First-principles data

With DFT-HSE06, we obtain for an interstitial Ga atom located within the sheet of suspended monolayer GaTe (remark: the same atoms are lower as another defect; not checked against measurements) a charge-neutral formation energy relative to the elemental solid of Ga of 2.05 eV, a ΔE_f, neutral charge state, Ga-rich conditions of 2.05 eV and a ΔE_f, neutral charge state, Te-rich conditions of 2.99 eV. Calculations on the aqueous cleavage of the Hf-N bond of Hf(OH)3-NH2 (a cluster model of the oxidised surface of a nitride of Hf) by HCl (3 further explicit waters, etchant at 1 mol/L, its parts already together, a path on which the metal first binds the new group) with r2SCAN-D4/SMD//B3LYP-D4 (remark: this method missed its lab check; includes the metal's uptake of water; the metal may hold too few waters) yield a free energy of the pre-reaction complex with respect to the isolated reactants at 25 °C of -156.5 kJ/mol, a ΔG‡(TS1) vs. separated reactants (Hf–Cl formation, 25 °C) of -115.3 kJ/mol, a Gibbs free energy change from the separated reactants to the bond-intact intermediate bearing a new non-water ligand on the metal center at 25 °C of -152.3 kJ/mol, a G(TS2) − G(separated reactants) for Hf–N bond breaking with H transfer at 25 °C of -96.4 kJ/mol and a Gibbs free energy of the product complex relative to the separated reactants at 25 °C of -153.7 kJ/mol. With DFT-PBEsol, we obtain for the band of the wag of SiH2 bonded to two Si (one mode per cell) at the reacting site after the step SiH2(g) → SiH2* (at the two atoms of one dimer (bare Si and bare Si)) on pristine Si(001)(2×1) (computational cell 2.4 nm² in area) (remark: not checked against measurements; the product may have lower forms; rough, from few k-points) an IR intensity per cell summed over both in-plane directions of 16 km/mol. Calculations on the gas-phase reaction Ru(tmm)(CO)2 + HOSiH2OSiH2OH → RuH(OSiH2OSiH2OH)(tmm)(CO)2 (second reactant: a molecular model of a pair of neighbouring silanols; surface modeled: silica; tmm: trimethylenemethane) with PBE0-D3(BJ)//ωB97X-D3(BJ) (remark: not checked against measurements; a proton relay through the neighboring OH wasn't searched, and can be far lower) yield an enthalpic barrier at 298 K from infinitely separated reactants along the triplet reaction path of 215.8 kJ/mol. Calculations on bond scission in adsorbed HfNF yielding HfF* + N* on the Hf/N termination of HfN(100) with RPBE//rev-vdW-DF2 (remark: this method puts whole depositions too far uphill; the program warned about an electronic state) yield a ΔE of reaction with adsorbates at infinite separation of 2.61 eV. Calculations on the point defect Pt_Hf in ordered Hf0.5Zr0.5O2 (#7) (μ_tot(q = -1) = 1 μB, μ_tot(q = -2) = 0 μB, q = -2 in a metastable atomic configuration) with DD-r2SCAN (remark: such values missed their lab check) yield a vertical luminescence energy for conduction-band electron capture, initial defect charge -1 of 1.33 eV and an E_opt (vertical), electron photoionization to the conduction band from charge -2 of 4.28 eV. Calculations on the gas-phase reaction Al(hfac)(CH3)2 → Al(hfac)(CH3) + CH3 (hfac: hexafluoroacetylacetonate) with ωB97M-V//PBE0-D3(BJ) (remark: not checked against measurements) yield a 298 K enthalpy of reaction of 257.5 kJ/mol. Calculations on one Sn atom on free-standing monolayer 1H-MoTe2 with O in place of one Te of the upper face with rev-vdW-DF2 on r2SCAN+rVV10 geometries (remark: the same calculation in r2SCAN+rVV10 missed its lab check) yield an adsorption energy at the most stable site, relative to the isolated atom (positive = bound) of 1.56 eV, an energy at the top of the pass-through barrier, relative to the atom far from the sheet of 0.75 eV, a most favourable site energy, adatom on the perfect sheet taken as zero of -0.39 eV and a transition-state energy for passing through the sheet, relative to an adatom on the pristine sheet of 1.93 eV.